Simulation summary

## free-standing (111) slab of nonpolar orthorhombic (Pbcn) HfO2 with 5 cation layers, orientation given for a 4.9 × 5.7 × 5.2 Å bulk cell, each surface carrying 4 adsorbed H2O per 48 Å²
r2SCAN+rVV10 results
remark: not checked against measurements
formation energy relative to monoclinic P21/c bulk and gas-phase H2O at 0 K: 29.0 meV per cation
E_rel of the parent crystal (reference: bulk monoclinic P21/c): 120.4 meV per cation

## a-InGaZnO4, In atom (bonded to 5 O; to 6 O without the defect; 2.43 Å from the defect) at an O vacancy (charge +2; the missing O was bonded to 2 In and 2 Zn; nearest metals Zn at 2.2 Å, In at 2.4 Å, In at 2.4 Å, Ga at 3.0 Å and Zn at 3.5 Å)
HSE06 on r2SCAN geometries results
remark: such values missed their lab check, which had only other elements; a learned potential made the glass; includes a lasting rearrangement of the glass
¹¹⁵In quadrupolar coupling constant C_Q: 171 MHz

## amorphous SiO2 surface with an OH density of 4.1 nm⁻², reaction MoF6 → MoF5* + F* at a full inhibitor layer of acetic acid (bound by AcOH + OH* → C2H3O2* + H2O; 3.4 per nm²), less one molecule per cell,, 1.45 nm² supercell
rev-vdW-DF2//r2SCAN+rVV10 results
remark: not checked against measurements; an unconfirmed saddle; one patch of a glass that a learned potential made; the slab has a lower form
E_TS − E(separated reactants): 1.04 eV
activation barrier relative to the adsorbed state: 1.12 eV

## pristine Ru(0001), Cl atom (bonded to Ta, and to 2 Ru of the surface; one of 2 alike) of intact adsorbed TaCl5, at a coverage of 0.99/nm²
r2SCAN+rVV10 results
Cl–Ta bond length: 2.60 Å
minimum adsorbate–substrate bond length d(Cl–Ru): 2.51 Å
max. Cl-Ru bond length (adsorbate-substrate): 2.58 Å
height h above the top non-H atom of the adsorbate-free slab: 2.2 Å